{"formula": "gaseous Htriaz", "case": "name: 1,3-diisopropyltriazene", "xc": "G0W0@ωB97X-D3(BJ)//ωB97X-D3(BJ)", "remark": "not checked against measurements", "negative of the energy of occupied level 21 relative to vacuum, counted from the highest, degenerate levels grouped [eV]": 32.1}